{"compound": "B19 MgCd", "method": "DFT (PBEsol)", "lattice parameter a [Å]": 4.930, "b lattice parameter [Å]": 3.207, "unit-cell parameter c [Å]": 5.180, "density ρ [g/cm^3]": 5.544, "mean nearest-neighbour (NN) spacing [Å]": 3.019, "shortest distance between cadmium and a neighbouring atom [Å]": 3.019, "lab value": "a = 5 Å (oP4, on the paper's own axes)"}
{"compound": "orthorhombic Fe8Rh3Pt2Ni3", "space_group": "Amm2", "method": "DFT (PBEsol)", "mean atomic volume [Å^3/atom]": 12.2}